Computed values

Within r2SCAN meta-GGA, an O atom (bonded to 1 In, 1 Ga and 1 Zn at 1.83 to 2.21 Å) in underdense amorphous InGaZnO4 of density 5.24 g/cm³ (defect-free, melt-quenched sample 8) (remark: such values missed their lab check; a learned potential made the glass) is found to have a quadrupole coupling C_Q of ¹⁷O of 4.98 MHz and a field-gradient asymmetry η of 0.65.